{"compound": "HfZrNb2O8", "space_group": "Cm", "method": "MACE-MPA-0 (machine-learned potential)", "formation energy [eV/atom]": -3.06}